Computed values

one-shot HSE06 on r2SCAN+rVV10 orbitals and geometries gives a t-ZrO₂ (001) slab in vacuum (P42/nmc, 8 cation layers) (indexed on a 3.6 × 3.6 × 5.2 Å cell, with 2 H2O taken up on each face per 26 Å² cell) (remark: not checked against measurements) a parent-crystal ΔE vs. bulk monoclinic (P21/c) of 96.6 meV per cation.

r2SCAN+rVV10 predicts that a t-Hf₀.₅Zr₀.₅O₂ (112) slab in vacuum (P42/nmc, 8 cation layers) (indexed on a 3.6 × 3.6 × 5.2 Å cell, Hf and Zr in alternate planes, with 3 H2O taken up on each face per 37 Å² cell) (remark: not checked against measurements) has a parent-crystal ΔE vs. bulk monoclinic (P21/c) of 94.9 meV per cation.

r2SCAN+rVV10 gives a free-standing (100) film of 12 cation layers cut from tetragonal (P42/nmc) HfO2 (indexed on a 3.6 × 3.6 × 5.2 Å cell, bare) (remark: not checked against measurements) a parent-crystal ΔE vs. bulk monoclinic (P21/c) of 127.8 meV per cation.